First-principles data

The reaction B(CH3)3(g) → B(CH3)2* + CH3* (dissociative adsorption; B(CH3)2 goes to the Ge rest atom and CH3 to the Ge adatom) at an adatom and the nearest rest atom (bare Ge and bare Ge) on clean Ge(111)-(2×2) with adatoms (periodic surface cell, 1.66 nm²) was studied in transition-state theory on r²SCAN+rVV10 (remark: this method missed its lab check on barriers), where its log10 of the rate constant of crossing the barrier in s⁻¹ (from the adsorbed state, 300 °C) equals 4.0, its log10 of the rate constant of crossing the barrier in s⁻¹ (from the adsorbed state, 400 °C) equals 5.3 and its log10 of the rate constant of crossing the barrier in s⁻¹ (from the adsorbed state, 500 °C) equals 6.3.
Within transition-state theory on rev-vdW-DF2//r²SCAN+rVV10, the reaction N2H4(g) → N2H3* + H* (dissociative adsorption; N2H3 goes to the In rest atom and H to the In adatom) at an adatom and the nearest rest atom (bare In and bare In) on clean InN(0001)-(2×2) with In adatoms (periodic surface cell, 1.30 nm²) (remark: r2SCAN+rVV10 missed its lab check on barriers; a structure isn't fully relaxed; its electronic state is in doubt; the surface has already gained unpaired spins) is found to have a log10 of the rate constant of crossing the barrier in s⁻¹ (from the adsorbed state, 400 °C) of 4.5, a log10 of the rate constant of crossing the barrier in s⁻¹ (from the adsorbed state, 550 °C) of 6.1 and a log10 of the rate constant of crossing the barrier in s⁻¹ (from the adsorbed state, 700 °C) of 7.2.
The reaction O-Zr(MeCp)2(OMe)* + H2O → O-Zr(MeCp)2(OH)* + MeOH (co-reactant's ligand exchange; following O-H* + Zr(MeCp)2Me(OMe) → O-Zr(MeCp)2(OMe)* + CH4; the grafted Zr is bonded to one O of the surface) on α-cristobalite SiO₂(101) slab with 4.9 single Si–OH groups per square nanometer of surface (slab area 1.63 nm² per cell) was studied in transition-state theory on HSE06-D3(BJ)//r²SCAN+rVV10 with a ωB97M-V cluster correction (remark: r2SCAN+rVV10 missed its lab check on barriers; a higher saddle may lie on the way), where its log10 of the rate constant of crossing the barrier in s⁻¹ (from the adsorbed state, 300 °C) equals 5.4 and its log10 of the rate constant of crossing the barrier in s⁻¹ (from the adsorbed state, 400 °C) equals 6.4.
Within transition-state theory on rev-vdW-DF2//r²SCAN+rVV10, the reaction NMe2* → MeN=CH2* + H* (ligand's decomposition on a metal; following HNMe2 → NMe2* + H) on clean Ta(110) (periodic surface cell, 1.23 nm²) (remark: its electronic state is in doubt; the saddle may be that of another motion; the starting surface has a lower form) is found to have a log10 of the rate constant of crossing the barrier in s⁻¹ (from the start of the path, 100 °C) of 11.6, a log10 of the rate constant of crossing the barrier in s⁻¹ (from the start of the path, 200 °C) of 11.8, a log10 of the rate constant of crossing the barrier in s⁻¹ (from the start of the path, 300 °C) of 11.9 and a log10 of the rate constant of crossing the barrier in s⁻¹ (from the start of the path, 400 °C) of 12.0.
Within transition-state theory on RPBE//r²SCAN+rVV10, the reaction OH* + NH3 → NH2* + H2O (surface group's replacement) on hydroxylated bixbyite In₂O₃(111) surface with a bridging OH density of 3.4 nm⁻² (periodic surface cell, 1.78 nm²) (remark: not checked against measurements; the barrier may be largely the molecule's release from another site) is found to have a log10 of the rate constant of crossing the barrier in s⁻¹ (from the adsorbed state, 400 °C) of 5.7.
Within transition-state theory on rev-vdW-DF2//r²SCAN+rVV10, the reaction B(C2H5)3(g) → B(C2H5)2* + C2H5* (dissociative adsorption; B(C2H5)2 goes to the N atom and C2H5 to the Al atom) at two top atoms that face each other across a trough (bare Al and bare N) on clean AlN(10-10) (1.23 nm² cell) (remark: r2SCAN+rVV10 missed its lab check on barriers) is found to have a log10 of the rate constant of crossing the barrier in s⁻¹ (from the adsorbed state, 1100 °C) of 12.3, a log10 of the rate constant of crossing the barrier in s⁻¹ (from the adsorbed state, 1350 °C) of 12.5 and a log10 of the rate constant of crossing the barrier in s⁻¹ (from the adsorbed state, 1600 °C) of 12.6.
The reaction Ge2H6(g) → Ge2H5* + H* (dissociative adsorption) at the two atoms of the upper terrace's last dimer (bare Si and bare Si) on otherwise H-covered Si(001)-2×1 with rebonded SB steps (4.73 nm² cell) was studied in transition-state theory on r²SCAN+rVV10 (remark: this method missed its lab check on barriers), where its log10 of the rate constant of crossing the barrier in s⁻¹ (from the adsorbed state, 800 °C) equals 11.5 and its log10 of the rate constant of crossing the barrier in s⁻¹ (from the adsorbed state, 1000 °C) equals 11.6.
Within transition-state theory on HSE06-D3(BJ)//r²SCAN+rVV10, the ligand transfer O* + BBr3 → O-BBr2* + Br*, which hands Br to a top Hf atom (originally bonded to 6 O) on adsorbate-free m-HfO₂(1̄11) (1.31 nm^2 surface supercell) (remark: not checked against measurements; a higher saddle may lie on the way; the saddle covers only a later part of the step) is found to have a log10 of the rate constant of crossing the barrier in s⁻¹ (from the adsorbed state, 150 °C) of 8.8, a log10 of the rate constant of crossing the barrier in s⁻¹ (from the adsorbed state, 250 °C) of 9.5 and a log10 of the rate constant of crossing the barrier in s⁻¹ (from the adsorbed state, 350 °C) of 10.0.
The reaction O-H* + ZrCp(NMe2)3 → O-Zr(C5H5)(NMe2)2* + HNMe2 (first ligand exchange) on α-Al₂O₃(0001), chlorinated, 5.1 terminal Cl plus 5.1 bridging OH per nm² (periodic surface cell, 1.37 nm²) was studied in transition-state theory on ωB97M-V//r²SCAN+rVV10 (remark: r2SCAN+rVV10 missed its lab check on barriers; a higher saddle may lie on the way; a lower path may exist; the saddle covers only a later part of the step), where its log10 of the rate constant of crossing the barrier in s⁻¹ (from an intermediate, 100 °C) equals -46.9, its log10 of the rate constant of crossing the barrier in s⁻¹ (from an intermediate, 200 °C) equals -34.3, its log10 of the rate constant of crossing the barrier in s⁻¹ (from an intermediate, 300 °C) equals -26.0 and its log10 of the rate constant of crossing the barrier in s⁻¹ (from an intermediate, 400 °C) equals -20.2.
Within transition-state theory on r²SCAN+rVV10, the reaction N-H* + ZnMe2 → N-ZnMe* + CH4 (first ligand exchange) on β-Si₃N₄(0001) with respective NH₂ and NH surface densities of 6.0 and 6.0 nm⁻² (slab area 1.50 nm² per cell) (remark: this method missed its lab check on barriers) is found to have a log10 of the rate constant of crossing the barrier in s⁻¹ (from the adsorbed state, 300 °C) of 2.0 and a log10 of the rate constant of crossing the barrier in s⁻¹ (from the adsorbed state, 400 °C) of 3.5.
Within transition-state theory on HSE06-D3(BJ)//r²SCAN+rVV10, the reaction O-AlMe(OiPr)* + H2O → O-Al(OH)(OiPr)* + CH4 (co-reactant's ligand exchange; following O-H* + AlMe2(OiPr) → O-AlMe(OiPr)* + CH4; the grafted Al is bonded to one O and one OH of the surface) on hexagonal La₂O₃(0001) hydroxylated to 10.0 OH/nm² (periodic surface cell, 1.20 nm²) (remark: r2SCAN+rVV10 missed its lab check on barriers) is found to have a log10 of the rate constant of crossing the barrier in s⁻¹ (from the adsorbed state, 300 °C) of 2.3 and a log10 of the rate constant of crossing the barrier in s⁻¹ (from the adsorbed state, 400 °C) of 3.8.
The reaction Ga(CH3)2* + H* → GaCH3* + CH4(g) (elimination from an adsorbed fragment; the group's CH3 leaves with the other site's H) at two bonded surface atoms (Ge-Ga(CH3)2 and Ge-H) on otherwise saturated H/Si(110) surface (slab area 1.25 nm² per cell) was studied in transition-state theory on rev-vdW-DF2//r²SCAN+rVV10 (remark: not checked against measurements), where its log10 of the rate constant of crossing the barrier in s⁻¹ (400 °C) equals 0.7, its log10 of the rate constant of crossing the barrier in s⁻¹ (600 °C) equals 3.5, its log10 of the rate constant of crossing the barrier in s⁻¹ (800 °C) equals 5.3 and its log10 of the rate constant of crossing the barrier in s⁻¹ (1000 °C) equals 6.5.
The etch step *OH + *OH → *O + H2O(g) (H2O forming from OH and a neighbouring OH; once the site has reacted with 2 HCl) on bare monoclinic ZrO2(-111) (1.33 nm² cell) was studied in transition-state theory on r²SCAN+rVV10 (remark: not checked against measurements; the initial surface may have a lower form; the products lie above the transition state), where its log10 of the rate constant of crossing the barrier in s⁻¹ (25 °C) equals -11.0, its log10 of the rate constant of crossing the barrier in s⁻¹ (250 °C) equals -0.6 and its log10 of the rate constant of crossing the barrier in s⁻¹ (600 °C) equals 5.0.
The etch step (*Si)3CH + NF2(g) → (*Si)3C• + NHF2(g) (NF2• taking H) on (0001̄) face of 4H-SiC with one hydrogen atom bonded to every surface carbon atom (supercell cross-section 0.98 nm²) was studied in transition-state theory on HSE06-D3(BJ)//r²SCAN+rVV10 with a ωB97M-V cluster correction (remark: r2SCAN+rVV10 missed its lab check on barriers; its electronic state is in doubt; on the hexagonally stacked one of this polytype's two terraces; semilocal DFT tends to lower or remove radicals' barriers; the products lie above the transition state), where its log10 of the rate constant of crossing the barrier in s⁻¹ (from the adsorbed state, 25 °C) equals -4.2.
The reaction CH3* + H* → CH4(g) (recombinative desorption) at a threefold atom at the trench's edge and the dimer atom that it bears (In-CH3 and As-H) on otherwise bare β2(2×4)-reconstructed InAs(001) surface (periodic surface cell, 2.96 nm²) was studied in transition-state theory on rev-vdW-DF2//r²SCAN+rVV10 (remark: r2SCAN+rVV10 missed its lab check on barriers; a higher saddle may lie on the way), where its log10 of the rate constant of crossing the barrier in s⁻¹ (400 °C) equals 2.1, its log10 of the rate constant of crossing the barrier in s⁻¹ (550 °C) equals 4.2 and its log10 of the rate constant of crossing the barrier in s⁻¹ (700 °C) equals 5.5.
Within transition-state theory on r²SCAN+rVV10, the reaction WF5* → WF4* + F* (further dissociation; following WF6 → WF5* + F*; the grafted W is bonded to one O of the surface) on bare wurtzite ZnO(10-10) (1.34 nm² cell) (remark: not checked against measurements) is found to have a log10 of the rate constant of crossing the barrier in s⁻¹ (from an intermediate, 100 °C) of 5.3, a log10 of the rate constant of crossing the barrier in s⁻¹ (from an intermediate, 200 °C) of 7.1, a log10 of the rate constant of crossing the barrier in s⁻¹ (from an intermediate, 300 °C) of 8.2 and a log10 of the rate constant of crossing the barrier in s⁻¹ (from an intermediate, 400 °C) of 9.0.